Within DFT (r2SCAN), rhombohedral Al2Ga3N4P (R3m, #160) (+0.5% biaxial strain in the (10-10) plane) is found to have a lowest optical phonon at the zone centre (negative if imaginary) of 72.25 cm⁻¹. LuInOS (Cmme) was studied in DFT (PBEsol), where its lowest optical phonon at the zone centre (negative if imaginary) equals -113.6 cm⁻¹. Within PET-OMat-S+D3(BJ) (machine-learned potential), orthorhombic HgCd2MgSe4 (Amm2, #38) is found to have a lowest optical phonon at the zone centre (negative if imaginary) of 19.67 cm⁻¹, a mean lattice thermal conductivity at 300 K of 1.472 W/(m K) and a mean lattice thermal conductivity at 300 K with a single isotope of each element of 1.485 W/(m K). Within HISS+SOC, RbCaSbCl6 (P312) is found to have a lowest optical phonon at the zone centre (negative if imaginary) of 31.49 cm⁻¹. Within DFT (PBEsol), YNiSiN (P4/nmm) is found to have a lowest optical phonon at the zone centre (negative if imaginary) of 139.2 cm⁻¹, a resistivity from phonons at 300 K (in the basal plane) of 24.23 μΩ cm, a resistivity from phonons at 300 K (along c) of 26.17 μΩ cm, an electron-phonon coupling constant λ of 0.301 and an electrons' mean free path at 300 K of 7.623 nm. Within r²SCAN+D3(BJ), trigonal Pt5S3Se5Te2 (P3m1, #156) (-1% biaxial strain in the (0001) plane) is found to have a lowest optical phonon at the zone centre (negative if imaginary) of 12.91 cm⁻¹. Within PBE0, tetragonal K2SeCl4 (I4/mmm, #139) is found to have a lowest optical phonon at the zone centre (negative if imaginary) of 55.18 cm⁻¹. tetragonal Sn2PdLaSi (I4mm, #107) was studied in DFT (r2SCAN), where its lowest optical phonon at the zone centre (negative if imaginary) equals 73.44 cm⁻¹.